## 2H-lead(II) iodide [P-3m1]
vdW-DF-cx results
density: 6.13 g/cm³
formation energy with respect to competing phases: -610 meV atom⁻¹
lab value: density 6.2 g/cm³ (hexagonal, layered)